First-principles data

r2SCAN on r2SCAN+rVV10 geometries predicts that an N atom (bonded to 2 C, and to Si of the surface) of intact adsorbed pyridine on (101) face of alpha-cristobalite (SiO2) bearing 4.9 fluorine atoms per square nanometer (coverage 0.61 × 10¹⁴ cm⁻²) has a Bader charge of N (ground state) of -1.40 e, a Bader charge of N (with the core hole, counting its charge) of -1.23 e and an adsorbate's gain of Bader electrons with the core hole (which overstates the charge transfer) of 0.11.

HSE06 on r2SCAN geometries predicts that an O vacancy (charge +1; the missing O was bonded to 3 In and 1 Zn; nearest metals Zn at 1.8 Å, In at 2.0 Å, In at 2.3 Å, In at 2.5 Å and Ga at 3.6 Å) in amorphous-phase InGaZnO4 (remark: not checked against measurements; a learned potential made the glass; this form is never the stable one in HSE06) has a standard deviation of the whole ESR pattern from In, Ga and H hyperfine splittings of 123.1 mT, a standard deviation of the whole ESR pattern from In, Ga and H hyperfine splittings (without the nucleus that adds most) of 34.4 mT and a participation ratio of the spin (as a share of a cell of about 170 atoms) of 0.062.

r2SCAN+rVV10 predicts that a surface Ru atom (bonded to 9 Ru, and to P of the adsorbate; 1.2 Å below the adsorbate-free surface's top heavy atom) beside intact adsorbed PH3 on Ru(0001) with a quarter monolayer of atomic oxygen adsorbed at hcp hollows in a (2×2) arrangement (coverage 0.99 × 10¹⁴ cm⁻²) (remark: at best metastable, as a reacted form is lower) has a shortest bond length Ru-Ru of 2.60 Å, a longest bond length Ru-Ru of 2.71 Å and a bond length Ru-P (to the adsorbate) of 2.30 Å.